{"compound": "WTe2 (tungsten ditelluride)", "system": "ultrathin sheet, -0.5% biaxial strain in its plane", "method": "PBE", "E_vac − E_CBM [eV]": 3.56}